Computed values

PBEsol+DMFT gives NiCo4Ge2 (No. 166) (-0.75% biaxial strain in the (0001) plane) a largest paramagnetic-state d-shell local moment at long times of 0.310 μB, a largest equal-time local magnetic moment of any d shell of 1.419 μB and a mass enhancement factor of 1.658.
PBEsol+DMFT predicts that Ti2Co4GeAl (No. 123) has a largest paramagnetic-state d-shell local moment at long times of 0.351 μB, a largest equal-time local magnetic moment of any d shell of 1.596 μB and a mass enhancement factor of 1.609.
PBEsol+DMFT predicts that Hf2Ir2Co2InPb (No. 115) has a largest paramagnetic-state d-shell local moment at long times of 1.184 μB and a largest equal-time local magnetic moment of any d shell of 1.660 μB.
PBEsol+DMFT gives KMnF2Cl2 (P4/mmm) a largest paramagnetic-state d-shell local moment at long times of 4.069 μB and a largest equal-time local magnetic moment of any d shell of 4.149 μB.